DFT results

Crystal  Symmetry  System  Functional  Electron affinity [eV]
cadmium germanium nitride (110) surface  I-42d, #122  8.6 Å film  r²SCAN  4.54